Simulation summary

monoclinic HfO2 [P21/c], interstitial C, net spin 1 μB at charge -3 and 0 μB at charge -4, in a metastable form at charge -3 by DFT-r2SCAN (remark: one charge is never the lowest (negative U); the same atoms are lower as another defect; the host also self-traps holes; such values missed their lab check) => free-to-bound emission linewidth at 0 K (hole capture in charge state -4) 0.46 eV
clean RuAl(110), surface Al atom (bonded to 6 Ru and 3 Al, and to C and W of the adsorbate; 0.1 Å below the adsorbate-free surface's top heavy atom) beside intact adsorbed W(CO)6, adsorbate coverage of 1.00 per nm² by RPBE ΔSCF on r²SCAN+rVV10 geometries (remark: its lab check passed, but had no case like this; at best metastable, as a reacted form is lower) => Al 2p3/2 relative binding energy (substrate line set to zero) 0.57 eV
the reaction CHC* → CH* + C* on Si-terminated PtSi(011) (axes b < a < c) by RPBE//rev-vdW-DF2 (remark: not checked against measurements; the surface itself rearranges) => ΔrE for separately adsorbed species 2.15 eV
silicon [Fd-3m], ordered Sn-for-Si substitution (1 per 16 Si sites), neutral Si15Sn supercell, space group F-43m, uniaxial tension along [111], all other stress components relaxed by DFT-r2SCAN => d_min(Si–Si) at peak stress (neighbor pairs of the unstrained lattice) 2.37 Å, d_max(Si–Si) at peak stress over the neighbour pairs of the undeformed lattice 2.89 Å, minimum Si–Sn distance at maximum stress among atoms that are neighbors in the unstrained crystal 2.58 Å, maximum Si–Sn bond length at peak stress (bonds as defined in the unstrained crystal) 2.80 Å
GeCl + HCl abstraction channel of the gas-phase H + GeCl2 reaction by transition-state theory with Eckart tunneling on r²SCAN-D4//ωB97X-D3(BJ) (remark: overstated, as the saddle lies below the reactants; the pair may be trapped as a complex) => log10 of the high-pressure-limit rate constant (cm³ molecule⁻¹ s⁻¹) at 100 °C -8.7, log10 of the high-pressure-limit rate constant (cm³ molecule⁻¹ s⁻¹) at 200 °C -8.6, log10 of the high-pressure-limit rate constant (cm³ molecule⁻¹ s⁻¹) at 300 °C -8.6, log10 of the high-pressure-limit rate constant (cm³ molecule⁻¹ s⁻¹) at 400 °C -8.7
amorphous Ga-Zn oxide (Ga:Zn = 1:2), O atom (bonded to 4 Zn; 3.61 Å from the defect) at interstitial H (charge -1; as a hydroxyl; nearest metals Ga at 2.3 Å, Ga at 2.5 Å, Ga at 2.6 Å, Zn at 3.1 Å and Zn at 3.1 Å) by DFT-r2SCAN (remark: such values missed their lab check; a learned potential made the glass; metals trap two of the electrons, and in HSE06 such forms are almost never as stable as charge +1) => C_Q(¹⁷O) 5.14 MHz, asymmetry ηQ of the quadrupole coupling tensor 0.27
gas-phase reaction MoF5(NH2) → MoF5 + NH2 by a collision-limit estimate on r²SCAN-D4//PBE0-D3(BJ) (remark: not checked against measurements) => upper limit of log10 k∞ (k∞ in s⁻¹) at 200 °C -7.4, upper limit of log10 k∞ (k∞ in s⁻¹) at 300 °C -2.8, upper limit of log10 k∞ (k∞ in s⁻¹) at 400 °C 0.4
orthorhombic-phase Hf0.5Zr0.5O2 layer contacted on both sides by W(001), with oxygen added at 6.0 atoms nm⁻², interstitial O (in the electrode's outer plane that the polarization points away from; nearest its centre are O at 0.0 Å, W at 1.9 Å and W at 2.0 Å) in a stack by PBEsol on r²SCAN geometries (remark: atoms' shifts narrowly missed their lab check; one small model of the interface; the stack has a lower, rebuilt form) => defect-induced O 1s BE shift in the initial-state approximation (one atom, 3.2 Å from the defect center) -0.01 eV, initial-state ΔBE(W 4f) due to the defect (avg. of 2 atoms, 3.3 Å from defect center) 0.06 eV, defect-induced initial-state W 4f binding-energy shift averaged over 2 atoms 3.6 Å from the defect center (lower-valued of 2 site types at that distance) -0.03 eV, initial-state W 4f core-electron binding energy shift (ΔCEBE) induced by the defect on one atom lying 3.6 Å from its centre, the higher in value of 2 classes at that radius 0.09 eV, defect-induced W 4f BE shift in the initial-state approximation (one atom, 3.7 Å from the defect center) 0.05 eV, defect-induced W 4f BE shift in the initial-state approximation (one atom, 3.8 Å from the defect center) 0.02 eV
gas-phase dissociative ionization e⁻ + Si(OH)2(OMe) → Si(OH)2⁺ + OCH3 + 2 e⁻ by B2GP-PLYP-D3(BJ)//ωB97X-D3(BJ) (remark: not checked against measurements) => thermodynamic threshold (T = 0 K) 11.88 eV
AlCu [C2/m], Al_Cu–V_Cu defect complex, β = 125° by DFT-r2SCAN (remark: this method missed its lab check on diffusion in compounds; a lower path may exist; the path runs obliquely to this direction) => Em along c 1.55 eV, activation energy for diffusion along c (formation + migration), stoichiometric crystal at 300 °C 2.33 eV, c-direction migration barrier Em (reference: lowest metastable intermediate on the path) 1.47 eV
gas-phase electron-impact dissociative ionization e + SiF2ClBr → SiFClBr⁺ + F + 2e by B2GP-PLYP-D3(BJ)//ωB97X-D3(BJ) (remark: not checked against measurements) => thermodynamic threshold (T = 0 K) 14.62 eV
a-Si3N4, reaction Si-N + NH3 → Si-NH2 + H-N of one molecule with one Si-N bond, a single typical 1.74 Å bond between the attacked Si (bound to 4 N) and the leaving N (bound to 3 Si, angles to the bond 118° and 124°) by transition-state theory on r²SCAN+rVV10 (remark: not checked against measurements; a learned potential made the glass; other bonds change too; may be several orders of magnitude too high; the highest of 2 saddles; includes the molecule's move from another atom, where it may react more easily; the attacked bond doesn't fully break; a higher saddle may lie on the way; no tunnelling or back reaction) => decadic logarithm of the rate coefficient in s⁻¹ for a molecule in the site neighbouring the bond at 25 °C -9.8
gaseous TeH(OSiMe3), name: hydrido(trimethylsiloxo)tellurium by ωB97M-V//ωB97X-D3(BJ) => ΔE for cation relaxation from the neutral equilibrium structure -0.37 eV
the aqueous cleavage of the Al-Sb bond of Al(OH)2(H2O)-SbH2 (a cluster model of AlSb) by water, 3 further explicit waters, in pure water, hydrolysis by r²SCAN-D4/SMD//B3LYP-D4 (remark: this method missed its lab check; the change with temperature is unreliable; the metal has fewer neighbors than in many solids, so may react far more easily than its film; the metal may hold too few waters; ωB97M-V's barriers on metals are below measured ones) => log10(k_Eyring/s⁻¹) per bond at 80 °C in pure water 9.5, log10(k_Eyring/s⁻¹) per bond at 160 °C in pure water 9.7
trisilylamine adsorbed on bare Ta(110), coverage 0.81 per nm², reacted: split into Si3NH3 (on Ta) and 6 × H (on Ta), 6 Si-H bonds opened by rev-vdW-DF2 (remark: the same calculation in r2SCAN+rVV10 missed its lab check) => ΔE_ads, reactive, from the gas phase (exothermic < 0) -8.74 eV
isolated neutral Xe–W diatomic system, lowest electronic state found, head-on collision, vs. center-of-mass energy by scalar-relativistic PBE0 (remark: not checked against measurements; lacks spin-orbit coupling, which matters here) => r_min at 1 eV 2.495 Å, r_min at 3 eV 2.214 Å, r_min at 10 eV 1.886 Å, r_min at 30 eV 1.602 Å, r_min at 100 eV 1.291 Å
gaseous SnCl3(NEt2), name: trichloro(diethylamido)tin by ωB97M-V//ωB97X-D3(BJ) (remark: not checked against measurements) => vertical IE 8.79 eV, vertical electron affinity 0.41 eV, adiabatic electron affinity Eea 1.89 eV, vertical detachment energy of the anion 3.23 eV
N2H4* + F* → NH2NH* + HF* on Ir(111) by rev-vdW-DF2 => N-H bond length in the transition state (breaking bond) 2.50 Å, dTS(H-F), forming bond 0.95 Å, imaginary frequency of the transition state (magnitude, rigid slab) 286 cm⁻¹, total net Bader charge of the adsorbed species in the TS geometry -0.11 e
4H-silicon carbide, P(Si)-O(i), 4H polytype, charge +1, on the Si site with 4 C at 1.88 to 1.89 Å and the C site with 4 Si at 1.88 to 1.90 Å, atom: P with 4 C at 1.78 to 1.82 Å, part of the defect by HSE06 ΔSCF on r²SCAN geometries (remark: such values missed their lab check, which had only other elements) => P 2p XPS chemical shift vs. P on the Si site (q = +1) -0.18 eV
gallium antimonide [F-43m], Mg_Ga at the (110) APB, q = -1 by r²SCAN (VASP) => Q_Bader(Mg), site nearest the fault plane 1.5 e, d_min(Mg–Ga) at the site closest to the fault plane 2.545 Å, Mg off-site displacement (site nearest the fault plane) 0.13 Å, QTAIM charge of Mg at a site remote from the fault 1.5 e, d_min(Mg–Sb) far from the fault 2.740 Å, Mg off-site displacement (far from the fault plane) 0.01 Å
SiBr3N(CH3)2 on Si-terminated tetragonal MoSi2(112) by rev-vdW-DF2 => d_min(N–Si), adsorbate N to surface Si 2.19 Å, carbon–nitrogen bond length in the adsorbate 1.50 Å, nitrogen–silicon bond length in the adsorbate 1.81 Å, longest Si-Br bond length in the adsorbate 2.23 Å
CHCO/Ru(0001) by rev-vdW-DF2 => Bader net charge Q_ads -0.84 e, adsorption-induced work function shift Δφ for a surface area of 1.02 nm² per adsorbate -0.04 eV, highest harmonic wavenumber of the adsorbate 3013 cm⁻¹
Ti-doped Pbcn HfO2 (6.25 cat.% Ti), 0 GPa, Hf30Ti2O64 quasirandom supercell, single configuration by HSE06 on r²SCAN+rVV10 geometries (remark: not checked against measurements) => energy relative to the polar orthorhombic Pca2_1 phase -25.0 meV per formula unit
gas-phase reaction WH6 + NH3 → WH5(NH2) + H2 by PBE0-D3(BJ) (remark: not checked against measurements) => reaction enthalpy change, ΔH_rxn (298 K) -105.1 kJ mol⁻¹, reaction entropy change at 298 K, 1 bar -21 J/(mol K)
amorphous In-Ga-Zn oxide (In:Ga:Zn = 2:2:1), Ga atom (bonded to 4 O; 3.61 Å from the defect) at interstitial H (charge +1; as a hydroxyl; nearest metals In at 2.6 Å, Ga at 2.6 Å, In at 2.7 Å, Ga at 2.7 Å and Ga at 3.0 Å) by HSE06 on r²SCAN geometries (remark: such values missed their lab check; a learned potential made the glass) => ⁷¹Ga quadrupole coupling constant (C_Q) 9.4 MHz
Mo(NtBu)2(NMe2)2 adsorbed on bare W(110), intact molecule, surface coverage 0.67 nm^-2 by r²SCAN+rVV10 (remark: partly dissociated, with a bond stretched by over 18%; at best metastable, as a reacted form is lower in r2SCAN+rVV10) => d_min(Mo_ads-W_surf) 2.54 Å, d_min(N_ads-W_surf) 1.97 Å, d_min(H_ads-W_surf) 2.07 Å, largest change in d(Mo–N) from the free to the adsorbed molecule 0.414 Å, largest change in d(C–N) from the free to the adsorbed molecule 0.067 Å, largest change in d(C–H) from the free to the adsorbed molecule 0.033 Å
Zr–O bond cleavage in Zr(OH)3-OZr(OH)3 (a cluster model of ZrO2) by H2PO4⁻ in aqueous solution, plus 3 explicit H2O, etchant conc. 1 M, route beginning with attachment of the incoming group to the metal by ωB97M-V/C-PCM//B3LYP-D4 (remark: this method missed its lab check; the metal has fewer neighbors than in many solids, so may react far more easily than its film; the metal may hold too few waters; ωB97M-V's barriers on metals are below measured ones; forms with a further bridge, which can be much lower, were left out) => overall free-energy barrier ΔG‡ (25 °C, largest climb from the reactants or any earlier minimum) 73.2 kJ mol⁻¹, per-bond log10 TST rate (rate in s⁻¹) for 1 M etchant at T = 25 °C 0.0
In-Ga-Zn oxide (amorphous, 2:1:3 metal atomic ratio), nearest metal to an H on metal at an O vacancy holding one H (charge -1; with two electrons trapped on metals) by r²SCAN ΔSCF (remark: not checked against measurements; a learned potential made the glass; without the cell's charged background, about 0.2 eV higher per unit of positive charge; some sites may ionize in a larger cell; some sites include a lasting rearrangement of the glass; most sites are probably less stable than at charge +1) => site-averaged Zn 2p CLS (5 Zn sites, site BE minus mean Zn BE in the defect-free film) 0.36 eV, Zn 2p binding energy minus its mean value in the defect-free film (minimum over 5 Zn sites) -0.06 eV, highest Zn 2p core-level shift among 5 Zn sites, relative to the mean Zn 2p binding energy of the defect-free film 0.60 eV
gas-phase reaction Zr(NHiPr)(NMe2)3 → Zr(NMe2)3 + NHiPr by PBE0-D3(BJ) => Zr-N bond length to the leaving ligand in the reactant 2.057 Å, total Mayer-Wiberg bond order to the leaving ligand 0.99, relaxed bond stiffness (inverse compliance) of the bond being cleaved 267 N/m, QTAIM charge of the leaving ligand in the reactant -0.60 e, electronic bond dissociation energy without fragment relaxation 419 kJ mol⁻¹
BN [F-43m], Y on B's site by DFT-r2SCAN => number of unpaired electrons in the +1 charge state 1, number of unpaired electrons in the 0 charge state 0.0
cluster of 5 nickel atoms on an octahedrally coordinated (1T) HfS2 monolayer, putative global minimum, unreacted with the surface by rev-vdW-DF2 (remark: the same calculation in r2SCAN+rVV10 missed its lab check; rests on an intact structure that is metastable against reacting with the surface) => energy gain per atom on clustering of isolated adatoms (positive if clustering is favourable) -0.36 eV, detachment energy of one atom to an isolated adatom -0.33 eV, energy per metal atom referenced to the bulk phase of the metal 0.79 eV, fragmentation energy into adsorbed clusters of 3 and 2 atoms -0.05 eV
6.25 cat.% La + 6.25 cat.% Ga co-doped tetragonal Hf0.5Zr0.5O2 (P42/nmc) with compensating O vacancies on 3.12% of O sites, 0 GPa, Hf14Zr14La2Ga2O62 quasirandom supercell, single configuration by r²SCAN+rVV10 (remark: this method missed its lab check) => energy relative to the polar orthorhombic Pca2_1 phase -22.7 meV per formula unit